compound	space group	case	method	remark	substitution energy [eV]
BiSeI	Pnma	Pb substituting for Bi, 1 in 8	PBE	-	0.61
Zn6S5Se	P3m1	Cd substituting for Zn (site 5 of 6), 1 in 18	PBEsol	-	0.41
Pd3CaO4	No. 223	F_O, 1 in 16	SevenNet-l3i5 (machine-learned potential)	-	-0.54
WMoSSe3	P3m1	Ta substituting for W (next to 3 S and 3 Se), 1 in 6	PET-OMat-S+D3(BJ) (machine-learned potential)	-	-0.84
CdCaF4	No. 166	Au_Ca, 1 in 4	WC	doubtful: it includes the strain energy of another functional's geometry	10.95
W2Mo2S7Se	Cm	Cl substituting for S (site 4 of 7), 1 in 14	PBE	doubtful: it includes the strain energy of another functional's geometry	1.46
Ga2SrH2	No. 164	Ta_Sr, 1 in 8	PBE	doubtful	4.66
NbTaAsP	No. 44	Si_As, 1 in 9	PBE	doubtful	0.67